Computed values

HSE predicts that PbSb2O6-type SrSb₂O₆ [P3̄1m, trigonal] (remark: or more) has a HSE06 minimum direct CB1–CB2 splitting near the CBM of 3 eV. HSE gives ilmenite-type SnZnO₃ [R3̄, rhombohedral] (remark: or more) a HSE06 minimum direct CB1–CB2 splitting near the CBM of 3 eV. HSE gives rock-salt SrO (remark: or more) a HSE06 minimum direct CB1–CB2 splitting near the CBM of 3 eV. HSE predicts that cubic Zn₄B₆O₁₃ [I4̄3m, cubic] (remark: or more) has a HSE06 minimum direct CB1–CB2 splitting near the CBM of 3 eV. HSE predicts that trigonal CdAs₂O₆ [P3̄1m, trigonal] (remark: or more) has a HSE06 minimum direct CB1–CB2 splitting near the CBM of 3 eV. HSE predicts that cubic Na₃TeF [Pm3̄m, cubic] (carriers: electrons) has a HSE06 minimum direct CB1–CB2 splitting near the CBM of 1.7 eV and a minimum vertical separation between the two lowest conduction bands near the CBM (HSE06, up to 5 eV) of 1.70 eV. HSE predicts that rhombohedral strontium cadmium oxide (SrCdO₂) [R3̄m, rhombohedral] (remark: or more) has a HSE06 minimum direct CB1–CB2 splitting near the CBM of 3 eV. HSE predicts that Ga4Al2O9 [C2/m] (carriers: electrons) has a HSE06 minimum direct CB1–CB2 splitting near the CBM of 0.62 eV and a minimum vertical separation between the two lowest conduction bands near the CBM (HSE06, up to 5 eV) of 0.62 eV. HSE gives MgZn7O8 [P3m1] (remark: or more) a HSE06 minimum direct CB1–CB2 splitting near the CBM of 3 eV. HSE gives ilmenite-type MgGeO₃ (remark: or more) a HSE06 minimum direct CB1–CB2 splitting near the CBM of 3 eV. HSE predicts that CdGeO₃ ilmenite (remark: or more) has a HSE06 minimum direct CB1–CB2 splitting near the CBM of 3 eV.